DFT results

- zinc-blende GaAs (F-43m), Pt on Ga's site, charge +1, spin 1, about Cs symmetry, nucleus: As with 1 Pt at 2.44 Å and 3 Ga at 2.47 to 2.48 Å, 2.44 Å from the atom with the most spin: r2SCAN on HSE06 geometries (remark: the ground state is unsure; sensitive to the k-mesh; the isotropic part lacks core polarization; in a test radical the isotropic part was over 25% off the all-electron value) isotropic ⁷⁵As hyperfine coupling a 107 MHz, axial ⁷⁵As hyperfine coupling b (A∥ = a + 2b) 34.4 MHz